Formula & Space group & Method & E$_{form}$ [eV atom⁻¹] \\
\hline
ZrTa$_{5}$C$_{6}$ & P$\bar{3}$m1 & DFT-r2SCAN & -0.81 \\
Ti2WNbRu4 & P4/mmm & r2SCAN+D3(BJ) & -0.38 \\
Cs$_{2}$RbKCl$_{4}$ & P2/m & optPBE-vdW & -2.19 \\
Y$_{4}$Lu$_{2}$WO$_{12}$ & P$\bar{1}$ & DFT-PBEsol & -3.41 \\